First-principles data

formula; symmetry; system; theory; remark; result
zinc-blende ZnS; F-43m; -; PBE; doubtful: it includes the strain energy of another functional's geometry; total energy with respect to the P3m1 structure -1.12 meV atom⁻¹
LuInTa2O8; #3; +3% biaxial strain in the (001) plane; r2SCAN; doubtful; "hole effective mass (harmonic mean over directions) 1.731 m_e; E(ε) − E(0) 18.85 meV atom⁻¹"
ZrTi2N3; P-3m1; +1.5% uniaxial strain along [0001]; PET-OMAD-S (machine-learned potential); -; "E(ε) − E(0) 1.897 meV atom⁻¹; uniaxial tensile stress (negative in compression) 4.115 GPa"
ordered Hf0.5Zr0.5; #187; +1.5% biaxial strain in the (0001) plane; r2SCAN; -; "density of electronic states g(E) within roughly 0.2 eV on either side of the Fermi level 0.743 states/eV per atom; E(ε) − E(0) 6.199 meV atom⁻¹; avg. in-plane stress (+ = tension) 2.894 GPa"
TaTiRe2; #10; -1.5% biaxial strain in the (001) plane; PBE; -; "distance from Ti to its farthest first-shell neighbor 2.814 Å; lattice strain Δd/d0 of the (001) planes 1.649 %"
ordered Zr0.5Ti0.5O2; #8; -; rigid-ion Morse (force field); -; mean atomic volume 14 Å3/atom
CaAsO3; #225; -; SevenNet-l3i5 (machine-learned potential); -; "stiffness matrix element C11 262.4 GPa; stiffness matrix element C12 101.7 GPa; stiffness matrix element C44 -210.8 GPa"
Ca3Fe4Ge4; #121; -; PBE; -; net magnetization 0.0 Bohr magnetons per atom